First-principles data

Formula & System & Method & Remark & Adsorption energy (negative if bound) [eV] \\
\hline
MeOH adsorbed on amorphous SiO2 with 4.1 F per nm² & associative (non-dissociative) adsorption at 0.69 nm⁻² & r2SCAN+rVV10 & not checked against measurements; one small patch, and a learned potential made the glass; the surface is metastable, as it has a lower form & -0.48 \\
NO precursor or reactant on a fluorinated monoclinic HfO2(-111) surface with 18.3 fluorine atoms per nm² & associative (non-dissociative) adsorption at 0.76 nm⁻² & rev-vdW-DF2//r2SCAN+rVV10 & not checked against measurements; the surface is metastable, as it has a lower form & -0.34 \\
SiH3(NMe2) adsorbed on Si(111), with one H on each top Si atom & associative (non-dissociative) adsorption at 0.87 nm⁻² & CCSD(T)-corrected RPA+rSE//r2SCAN+rVV10 & not checked against measurements & -0.29 \\
HF adsorbed on fluorinated α-Al2O3(0001) with 5.1 terminal F and 5.1 bridging F per nm² & associative (non-dissociative) adsorption at 0.73 nm⁻² & ωB97M-V//r2SCAN+rVV10 & not checked against measurements; a bond of the surface opens & -0.80 \\
1,2,4-triazole adsorbed on bare Mo(110) & associative (non-dissociative) adsorption at 0.89 nm⁻² & r2SCAN+rVV10 & this method missed its lab check & -2.39 \\